Simulation summary

| compound | symmetry | system | theory | remark | result |
|---|---|---|---|---|---|
| S_Si with additional H near the interface of HfO<sub>2</sub>/SiO<sub>2</sub> on strained Si<sub>0.75</sub>Ge<sub>0.25</sub>(001) (strained to Si) | - | 2.5 Å into the Si0.75Ge0.25 from interface 1, the upper (001) face of Si0.75Ge0.25 against SiO2 | HSE06 hybrid DFT | one site in one model; not checked against measurements | binding energy E<sub>b</sub> referenced to an isolated H atom, positive for a bound state, with the defect charge unchanged at 0 2.71 eV |
| H at a subsurface interstitial site of Pd(100) | - | 1.6 H atoms/nm², most stable site 2.15 to 4.3 Å deep | BEEF-vdW on rescaled rev-vdW-DF2 geometries | - | reaction energy ΔE for 1/2 H<sub>2</sub>(g) → absorbed H (ΔE < 0 exothermic) 0.13 eV |
| hexagonal VN | P-6m2, No. 187 | Zn impurity, rich limits set by the pure elements or spontaneous vacancies, ignoring other compounds | PBEsol on r2SCAN geometries | the same calculation in r2SCAN missed its lab check; a structure wasn't relaxed in its final electronic state; this route is in doubt | activation energy for V-vacancy-mediated diffusion at equilibrium under V-rich conditions, referenced to the most stable site 7.06 eV; activation energy for N-vacancy-mediated diffusion at equilibrium under V-rich conditions, referenced to the most stable site 5.34 eV; activation energy for V-vacancy-mediated diffusion at equilibrium under N-rich conditions, referenced to the most stable site 4.31 eV; activation energy for N-vacancy-mediated diffusion at equilibrium under N-rich conditions, referenced to the most stable site 13.62 eV |
| rutile TiO<sub>2</sub> | - | substitutional Fe on the Ti site, net spin 3 μB at charge +1 and 4 μB at charge 0 | HISS | one charge is never the lowest (negative U); the spin is unsure; depends on the cell's size; the host also self-traps holes; from an extrapolated curve; such barriers missed their lab check, and real ones can be far lower | Marcus barrier for hole capture in charge state 0 0.12 eV |
| pristine (-111) facet of m-ZrO<sub>2</sub> | - | N atom (bonded to 2 C and Zr, and to Zr of the surface; one of 3 alike) of intact adsorbed ZrCp(NMe2)3, coverage 0.75 per nm² | r2SCAN ΔSCF on r2SCAN+rVV10 geometries | its lab check passed, but had no case like this | E<sub>B</sub>(N 1s) (adsorbate-free surface E<sub>vac</sub> = 0, calibrated to one experimental line) 403.27 eV |
| cubic RuSi | Pm-3m, No. 221 | neutral Ru monovacancy, rich limits set by the pure elements or spontaneous vacancies, ignoring other compounds | optB86b-vdW on r2SCAN geometries | not checked against measurements | energy of formation at Ru-rich chemical potentials 1.31 eV; energy of formation at Si-rich chemical potentials 0.71 eV |
| adsorbed F atom on the Mo(100) surface | - | the most weakly bound atom of an adsorbed layer of 10.1 F atoms/nm² (8 per cell), with the others left on the surface, most stable site | rev-vdW-DF2 | - | F z-coordinate relative to the top atoms of the clean slab (positive towards vacuum) 1.50 Å; shortest F–Mo distance 2.13 Å; shortest distance from this fluorine atom to another fluorine atom of the layer 3.15 Å; atoms-in-molecules (AIM) charge of fluorine -0.67 e |
| aqueous cleavage of the Si-O bond of Si(OH)3-OC2H5 (a cluster model of deposited SiO2) by water (helped by H3PO4) | - | 3 further explicit waters, etchant at 1 mol/L, associative path | ωB97M-V/SMD//B3LYP-D4 | this method missed its lab check | product complex (PC) electronic energy relative to infinitely separated reactants -57.7 kJ/mol |
| SiH3SiH2SiH2 adsorbed on Co/Si-terminated CoSi(100) precovered with 3.2 Me-amd per nm² | - | 1.56 nm² cell, Me-amd: N,N'-dimethylacetamidinate | optB88-vdW//rev-vdW-DF2 | the same calculation in rev-vdW-DF2 missed its lab check on clean surfaces; an adsorbate has partly split; an adsorbed state may be short-lived; the layer has a lower arrangement that the search missed; the clean surface was searched harder than the layer; the clean surface's cell may differ in width | adsorption energy penalty vs. the clean surface (positive = weaker binding) 2.28 eV |
| aqueous In-O scission with HF<sub>2</sub>⁻ as the etching species (InF<sub>2</sub>(H<sub>2</sub>O)-OIn(OH)<sub>2</sub>(H<sub>2</sub>O) cluster for In<sub>2</sub>O<sub>3</sub>) | - | 3 further explicit waters, etchant at 1 mol/L, a path on which the metal first binds the new group | LC-ωPBE-D3(BJ)/SMD//B3LYP-D4 | this method missed its lab check; includes the metal's uptake of water; the metal may hold too few waters; forms with a further bridge, which can be much lower, were left out | ΔG(separated reactants → reactant complex) at 25 °C -71.0 kJ/mol; G(TS2) − ΣG(isolated reactants) for the In–F bond-forming step at 25 °C -48.9 kJ/mol; Gibbs free energy of the third intermediate (bond intact, new non-water ligand on the metal) relative to the separated reactants at 25 °C -44.1 kJ/mol |
| β-Ga<sub>2</sub>O<sub>3</sub> | - | complex formed by an O monovacancy and substitutional Ca on the Ga site, on the O site with 3 Ga neighbours at a mean 1.91 Å and the Ga site with 6 O neighbours at a mean 2.00 Å, net spin 0 μB at charge +1 and 1 μB at charge 0 | DD-r2SCAN + one-dimensional multiphonon theory with HSE06 coupling | one charge is never the lowest (negative U); one vibration describes it poorly; from an extrapolated curve; other routes probably dominate; such values missed their lab check badly, and real capture can be far faster | direct multiphonon-emission cross section for conduction-band electron capture at room temperature, q = +1 5.7e-15 cm² |
| Si(100)-(2×1), with one F on each dimer atom | - | Al atom (bonded to O and 2 C, and to F of the surface) of intact adsorbed AlMe2(OiPr), coverage 0.85 per nm² | r2SCAN+rVV10 | at best metastable, as a reacted form is lower | Al-O bond distance 1.89 Å; Al-C bond distance 1.94 Å; r(Al_ads–F_surf) 1.86 Å; z − z(top heavy atom of the adsorbate-free surface) 1.4 Å |